Calculated properties

trigonal lanthanum bismuth hydride La2BiH3 (P-3m1), element: La by DFT (r2SCAN) → La EFG Vzz -2.10 10²¹ V/m², asymmetry parameter of the electric field gradient at the lanthanum site 0.00, CQ(¹³⁹La) 10.45 MHz, position of the highest-frequency ¹³⁹La NQR line 2.24 MHz